Calculated properties

When an As_2O≡Ga• centre near the interface of Al2O3 on Ga-terminated GaAs(001) (0.8 Å into the GaAs from interface 1, the upper cation-terminated (001) face of GaAs against Al2O3, total charge 0, reaction: among the atoms of Ga• + HF, a step that breaks As-Ga, Al-O and F-H and forms Al-F) is calculated with RPBE (remark: one path at one site in one model; the start is hardly a minimum; not checked against measurements), the relative energy of the initial state (zero: separated neutral dangling bond and HF gas molecule) is 0.67 eV.
When interstitial F in Zn4SeS3 in P-43m (an ordered alloy) is calculated with r2SCAN with HSE06 band edges (remark: a lower state may be missing), the most positive stable charge state is 1 e and the minimum stable charge state is -1 e.
We ran rev-vdW-DF2 on the reaction NiCp(NO)* → Ni(Cp)* + NO* on Al/Ni-terminated NiAl(110) precovered with 10.7 H per nm² (0.94 nm² surface supercell) (remark: this method missed its lab check on clean surfaces' barriers; the barrier may be too high, as the path starts above the reactants' lowest state; the layer rearranges into a higher form than its reference, and a lower one may exist) and found that its transition-state level on the energy profile, with the gas-phase reactant as zero is -0.92 eV and its ETS(covered) − ETS(clean), both relative to the gas phase is 0.59 eV.
We ran hybrid DFT (HSE06) on an In-vacancy complex (In_Ge–V_Ge) in diamond-cubic Ge (at the measured lattice, charge -2, spin 1/2, about C2h symmetry, nucleus: In with 6 Ge at 2.83 to 2.86 Å, part of the defect, 2.85 Å from the atom with the most spin) (remark: probably depends on the cell's size; sensitive to the k-mesh) and found that its site spin magnetisation (Voronoi-cell integration) is -0.003 electrons, its atomic s spin population ρs (PAW sphere) is -0.011 electrons, its l = 1 component of the spin population in the atom's PAW sphere is -0.017 electrons and its d-projected spin magnetization within the atom's PAW sphere is 0.031 electrons.
When an additional atom of indium in tetragonal MoSi2 in I4/mmm, No. 139 (on a Si site, having kicked out the Si atom) is calculated with DFT (r2SCAN), the local magnetic moment on In is 0 μ_B, the relaxation volume is 28.1 Å^3, the minimum In-Si distance is 2.58 angstrom and the minimum In-Mo distance is 2.68 angstrom.
When a Ga atom (bonded to 5 O; 3.88 Å from the defect) at an O vacancy holding one H (charge +1; as H on metal; the missing O was bonded to 3 Ga; nearest metals Ga at 1.6 Å, Ga at 2.8 Å, Ga at 3.0 Å, Ga at 3.1 Å and Ga at 3.3 Å) in amorphous-phase Ga2O3 is calculated with LAK on r2SCAN geometries (remark: such values missed their lab check; a learned potential made the glass), the ⁷¹Ga quadrupole coupling C_Q (eQV_zz/h) is -7.3 MHz.
When the mean spectrum of 8 random O atoms in a-GaZnO (Ga:Zn = 1:1) (quenched sample no. 6, free of defects, convolved with a 1 eV broadening function, energies calibrated on the observed peak of ZnO) is calculated with LAK with a full core hole on r2SCAN geometries (remark: not checked against measurements; a learned potential made the glass), the X-ray absorption cross section at the single peak of the oxygen K edge is 1.11 Mb.
We ran r2SCAN-D4/SMD//B3LYP-D4 on HF2⁻-mediated Ge–Si bond scission in the SiGe model cluster Ge(OH)F2-SiH3 in water (3 additional explicit water molecules, 1 M etchant, associative pathway, not the lowest path found) (remark: this method missed its lab check; rough, as a constrained structure stands in for a saddle; ωB97M-V's barriers for Ge and SiGe are far above those from measured etch rates) and found that its activation free energy at 25 °C (largest rise from the reactants or any earlier minimum) is 149.2 kJ/mol.
When dissociation of adsorbed CH3CCH into CH3CC* and H* on Al-terminated Ni2Al3(10-11) is calculated with r2SCAN+rVV10//rev-vdW-DF2 (remark: not checked against measurements), the surface reaction energy ΔE, each adsorbate in its own cell is 0.41 eV.
When O interstitial near the interface of SiO2 on both c-plane faces of 4H-SiC (model no. 3) (interface 1, SiO2 against the Si face ((0001)) of 4H-SiC, 5.6 Å into the 4H-SiC, bonded to 1 C and 2 Si when charged +2, to 4 Si when charged -2) is calculated with hybrid DFT (HSE06) (remark: one site in one model; a metastable level; a charge may be bound only by the small cell; its depth differs with its charge; this method missed its lab check; includes rebonding), the offset ΔQ of the potential energy minima in the configuration coordinate diagram, -1/-2 is 16.2 amu^½ Å.
When N in place of one Sc atom 2.6 Å below the Sc-terminated ScSi(010) surface (axes c < a < b, N relaxes off the site) is calculated with r2SCAN+rVV10 on rescaled rev-vdW-DF2 geometries (remark: the same calculation in rev-vdW-DF2 missed its lab check on pure metals; reference state: run without spin, though it may be magnetic; reference state: metastable, as the impurity lies lower away from the site), the segregation energy ΔE_seg referenced to a like site 4.8 Å beneath the surface (negative values favour this site) is -0.32 eV.
When a Co atom occupying a Ti lattice site (Co_Ti) in anatase (TiO2) (net spin moment: 4 μB for charge -1, 3 μB for charge -2) is calculated with DD-r2SCAN (remark: such barriers missed their lab check, and real ones can be far lower), the Marcus barrier height for electron trapping at the defect with charge -1 is 0.10 eV.